When Ru7Ta5Ti2 (space group P4/mmm, no. 123) ((001)-plane biaxial strain: +0.75%) is calculated with PBEsol, the strain along the (001) plane normal is -1.034 %.
We ran LDA on Pb4S3SnTe2 (space group I4mm, no. 107) ((001)-plane biaxial strain: +1.5%) and found that its strain along the (001) plane normal is -0.405 %.
We ran PBEsol on AgCuGa2Se4 (space group I-4) (-1% biaxial strain in the (001) plane) and found that its strain along the (001) plane normal is 1.300 %.
When Fe2PdRu (space group P4/mmm, no. 123) ((001)-plane biaxial strain: -1.6%) is calculated with PBE (remark: doubtful), the strain along the (001) plane normal is 2.463 %.
We ran PBE on CeCu2Ge2 (space group I4/mmm, no. 139) ((001)-plane biaxial strain: +0.75%) and found that its strain along the (001) plane normal is -0.754 %.
When O6PbSrTi2 (space group P4/mmm, no. 123) ((001)-plane biaxial strain: +0.5%) is calculated with r²SCAN, the strain along the (001) plane normal is -0.349 %.
When tetragonal WSi2 (space group I4/mmm) (-0.8% biaxial strain in the (001) plane) is calculated with PBE, the strain along the (001) plane normal is 0.295 %.
When ordered Sn0.5Si0.5C (space group P-4m2, no. 115) ((001)-plane biaxial strain: +1.6%) is calculated with PBE, the strain along the (001) plane normal is -1.293 %.
When GaAlSb2 (space group Cm) (+2% biaxial strain in the (001) plane) is calculated with PBE, the strain along the (001) plane normal is -1.982 %.
When Ba2O6TaTi (space group P4/mmm, no. 123) ((001)-plane biaxial strain: -1.5%) is calculated with PBE, the strain along the (001) plane normal is 1.051 %.
We ran LDA on AlGeNd (space group I41md, no. 109) ((001)-plane biaxial strain: -1.2%) and found that its strain along the (001) plane normal is 0.766 %.
We ran PBEsol on Hf4N5Nb (space group I4/mmm, no. 139) ((001)-plane biaxial strain: +4.5%) and found that its strain along the (001) plane normal is -1.688 %.
When Au6PdPt (space group P4/mmm, no. 123) ((001)-plane biaxial strain: +1.2%) is calculated with PBE, the strain along the (001) plane normal is -2.126 %.
We ran LDA on GeNbS8SiY (space group I-4m2, no. 119) ((001)-plane biaxial strain: -1%) and found that its strain along the (001) plane normal is 0.544 %.
When C2CaHfNi2 (space group P-4m2, no. 115) ((001)-plane biaxial strain: -3%) is calculated with LDA, the strain along the (001) plane normal is 1.882 %.
When Co6ZnGeC2 (space group P4/mmm) (-1.6% biaxial strain in the (001) plane) is calculated with LDA, the strain along the (001) plane normal is 1.204 %.